{"formula": "Si(110), with one H on each top Si atom", "case": "etch step (*Si)(*SiH)SiF2 + H2O(g) → (*Si)SiF2(OH) + *SiH2 (H2O breaking the Si-Si chain bond; once the site has reacted with 1 HF), 1.25 nm² cell", "xc": "HSE06-D3(BJ)//r2SCAN+rVV10", "remark": "r2SCAN+rVV10 missed its lab check on barriers", "activation barrier (from the adsorbed state) [eV]": 1.38, "transition-state energy (relative to the separated reactants) [eV]": 1.19, "reverse barrier [eV]": 1.24}
{"formula": "bare W(110)", "case": "reaction ZrCp(NMe2)3 → Zr(C5H5)(NMe2)2* + NMe2* (ZrCp(NMe2)3 = (cyclopentadienyl)tris(dimethylamido)zirconium), 1.13 nm² cell", "xc": "r2SCAN+rVV10", "remark": "this method missed its lab check on barriers; crowded by its periodic images; the adsorbed molecule has a nearly broken bond", "activation barrier (from the adsorbed state) [eV]": 1.03}
{"formula": "clean Cu(111)", "case": "reaction C4H10O3P* → C4H9* + HO3P* at a full inhibitor layer of butylphosphonic acid (bound by BuPO3H2 → PC4H10O3* + ½ H2; 5.4 per nm²), simulation cell cross-section 1.48 nm²", "xc": "rev-vdW-DF2//r2SCAN+rVV10", "remark": "r2SCAN+rVV10 missed its lab check on layers' densities and losses; a higher saddle may lie on the way; a surface atom is also pulled from its site; other bonds change too", "activation barrier [eV]": 2.76}
{"formula": "silanol-terminated SiO2(101) in the α-cristobalite structure, αOH = 4.9 OH/nm² (single silanols only)", "case": "reaction O-Sn(NMe2)3* + NH3 → O-Sn(NH2)(NMe2)2* + HNMe2 (co-reactant's ligand exchange; following O-H* + Sn(NMe2)4 → O-Sn(NMe2)3* + HNMe2; the grafted Sn is bonded to one O of the surface), periodic surface cell, 1.63 nm²", "xc": "HSE06-D3(BJ)//r2SCAN+rVV10", "remark": "r2SCAN+rVV10 missed its lab check on barriers", "activation barrier (from the adsorbed state) [eV]": 0.53, "transition-state energy (relative to the separated reactants) [eV]": -0.20, "reverse barrier (from the adsorbed products) [eV]": 0.54, "overall barrier (largest rise from any state to a later one, desorption included) [eV]": 0.75}
{"formula": "RuAl(110) with 1.0 Br per nm² on its terrace", "case": "etch step *Al + *Br → AlBr(g) (the Al is an adatom, and takes Br from the terrace), 1.00 nm² cell", "xc": "RPBE//r2SCAN+rVV10", "remark": "not checked against measurements; its electronic state is in doubt; r2SCAN+rVV10's magnetism here may be an artefact", "activation barrier [eV]": 0.34, "reverse barrier (from the adsorbed products) [eV]": 0.71, "overall barrier (largest rise from any state to a later one, desorption included) [eV]": 2.60}
{"formula": "AlN(0001), with NH2 on three in four of the top Al atoms and NH3 on the rest, carrying the product of Ru(tmm)(CO)3 → Ru(tmm)(CO)2* + CO", "case": "reaction Ru(tmm)(CO)2* + H2 → Ru(tmm)(CO)2(H2) (which leaves the surface), 1.00 nm² cell", "xc": "optB88-vdW//r2SCAN+rVV10", "remark": "not checked against measurements; the polar slab has an unscreened field; the precursor's own reaction is doubtful", "activation barrier (from the adsorbed state) [eV]": 0.80, "transition-state energy (relative to the separated reactants) [eV]": 0.68, "reaction energy (from the separated reactants to the adsorbed products) [eV]": 0.04, "reaction energy (from the separated reactants to the separated products) [eV]": 0.65, "desorption energy of the gaseous product [eV]": 0.61}
{"formula": "hydroxylated monoclinic ZrO2(001), with 7.5 bridging OH per nm²", "case": "reaction O-H* + HfCl4 → O-HfCl3* + HCl (first ligand exchange), 1.07 nm² cell", "xc": "ωB97M-V//r2SCAN+rVV10", "remark": "r2SCAN+rVV10 missed its lab check on barriers; a higher saddle may lie on the way; a lower path may exist; the saddle covers only a later part of the step", "activation barrier (from the adsorbed state) [eV]": 1.36, "transition-state energy (relative to the separated reactants) [eV]": -1.61, "reverse barrier (from the adsorbed products) [eV]": 0.66}
{"formula": "clean Mo(110)", "case": "reaction Zr(NMe2)4 → Zr(NMe2)3* + NMe2* (Zr(NMe2)4 = tetrakis(dimethylamido)zirconium), simulation cell cross-section 1.12 nm²", "xc": "optB88-vdW//r2SCAN+rVV10", "remark": "r2SCAN+rVV10 missed its lab check on barriers; a higher saddle may lie on the way; crowded by its periodic images", "activation barrier (from the adsorbed state) [eV]": 0.45}
{"formula": "H-passivated Si(001)-2×1, except at the reaction site, with a single subsurface Ga atom just below that site", "case": "reaction Si2H6(g) → SiH3* + SiH3* (dissociative adsorption) at the two atoms of one dimer (bare Si and bare Si), periodic surface cell, 2.36 nm²", "xc": "HSE06-D3(BJ)//r2SCAN+rVV10", "remark": "r2SCAN+rVV10 missed its lab check on barriers", "activation barrier (from the adsorbed state) [eV]": 0.55, "transition-state energy (relative to the separated reactants) [eV]": -0.08, "reverse barrier [eV]": 1.96, "overall barrier (largest rise from any state to a later one) [eV]": 0.55}
{"formula": "bare Ru(10-10)", "case": "reaction HfCl4 → HfCl3* + Cl*, 0.92 nm² cell", "xc": "rev-vdW-DF2//r2SCAN+rVV10", "remark": "r2SCAN+rVV10 missed its lab check on barriers; its electronic state is in doubt; r2SCAN+rVV10's magnetism here may be an artefact", "activation barrier (from the adsorbed state) [eV]": 0.24, "transition-state energy (relative to the separated reactants) [eV]": -3.70}
{"formula": "bare TiN(100)", "case": "reaction SiMe3(NHSiMe3) → C6H18NSi2* + H* (by C-H scission, with the H going to the surface's N; SiMe3(NHSiMe3) = hexamethyldisilazane), 1.16 nm² cell", "xc": "optB88-vdW//r2SCAN+rVV10", "remark": "r2SCAN+rVV10 missed its lab check on barriers", "activation barrier (from the adsorbed state) [eV]": 1.17, "transition-state energy (relative to the separated reactants) [eV]": 0.18}
{"formula": "clean GaAs(001)-β2(2×4)", "case": "reaction HCl(g) → Cl* + H* (dissociative adsorption) at the two atoms of one dimer (bare As and bare As), the dimer is a top one, 2.55 nm² cell", "xc": "r2SCAN+rVV10", "remark": "this method missed its lab check on barriers; the saddle may be that of another motion", "activation barrier (from an intermediate) [eV]": 2.00, "transition-state energy (relative to the separated reactants) [eV]": 0.57, "reverse barrier (from an intermediate) [eV]": 1.27}
{"formula": "clean NiAl(110) surface", "case": "reaction aniline → NHPh* + H* (by N-H scission), simulation cell cross-section 0.92 nm²", "xc": "rev-vdW-DF2//r2SCAN+rVV10", "remark": "r2SCAN+rVV10 missed its lab check on barriers", "activation barrier (from the adsorbed state) [eV]": 1.03, "transition-state energy (relative to the separated reactants) [eV]": 0.05}
{"formula": "bare cubic TaN(100), distorted", "case": "reaction Ru(dmpd)2 → C14H21Ru* + H* (by C-H scission, on the surface's metal atoms; Ru(dmpd)2 = bis(2,4-dimethylpentadienyl)ruthenium), simulation cell cross-section 1.54 nm²", "xc": "optB88-vdW//r2SCAN+rVV10", "remark": "r2SCAN+rVV10 missed its lab check on barriers; includes a rearrangement of the surface; its electronic state is in doubt; other bonds change too; the adsorbed molecule has a nearly broken bond; the ideal slab's distortion is peculiar to this cell", "activation barrier (from the adsorbed state) [eV]": 0.29}
{"formula": "H-covered diamond(001)-2×1", "case": "reaction H* + H* → H2(g) (recombinative desorption) at the two atoms of one dimer (C-H and C-H), 1.01 nm² cell", "xc": "ωB97M-V//r2SCAN+rVV10", "remark": "r2SCAN+rVV10 missed its lab check on barriers; a spin crossing wasn't calculated; its electronic state is in doubt; the saddle may be that of another motion", "activation barrier [eV]": 4.88, "reverse barrier (from the adsorbed products) [eV]": 1.02, "overall barrier (largest rise from any state to a later one, desorption included) [eV]": 5.04}
{"formula": "clean Co(0001)", "case": "reaction H2 → H* + H*, simulation cell cross-section 0.84 nm²", "xc": "optB88-vdW//r2SCAN+rVV10", "remark": "r2SCAN+rVV10 missed its lab check on barriers", "activation barrier (from the adsorbed state) [eV]": 0.09, "transition-state energy (relative to the separated reactants) [eV]": -0.11}